Simulation summary

Task: estimate the DFT (LDA) result for trigonal CdMnS$_{2}$ (P3m1, no. 156).
Answer: total magnetic moment per atom 1.2 μB/atom

Task: estimate the LDA (VWN) result for a 2D sheet of InTe (indium(II) telluride) (parallel-stacked bilayer, Te on top of Te).
Answer: calculated smallest valence-to-conduction band gap at the same k-point 1.163 eV

Q: What does optB88-vdW give for a 2D sheet of InS (indium(II) sulfide) (bilayer, 180° twist, S on top of In)?
A: The electron affinity χ is 5.3 eV.

Q: What does PBEsol+D3(BJ) give for monoclinic Ga$_{3}$SbPAs (Pm, no. 6) ((2+2) SL) (remark: doubtful)?
A: The harmonic average of the effective mass of holes over crystal directions is 0.304 m_0.

Q: What does DFT-PBE give for Pd2BiAsBr2 (P21)?
A: The mass per unit volume is 7.044 g/cm³, the average nearest-neighbor distance ⟨d$_{NN}$⟩ is 2.529 Å, the a-axis lattice constant is 6.206 Å, the cell length b is 6.930 Å, the lattice parameter c is 7.200 Å and the lattice angle β of the conventional cell is 91.42 deg.

Task: estimate the PET-OMat-S (machine-learned potential) result for orthorhombic MoGeSi (Cmmm, no. 65).
Answer: enthalpy of formation -0.3 eV atom⁻¹

Task: estimate the DFT-PBE result for Cd2SeSO8 (C2/m) (2 + 2 superlattice).
Answer: enthalpy of formation -1.1 eV atom⁻¹

Task: estimate the PBE+D3(BJ) result for a 2D sheet of TiSSe (bilayer, 180° twist, S on top of Se).
Answer: a-axis lattice constant 3.423 Å, average nearest-neighbor distance ⟨d$_{NN}$⟩ 2.453 Å, thickness between the outermost atoms 9.325 Å and interlayer separation d (center to center) 6.328 Å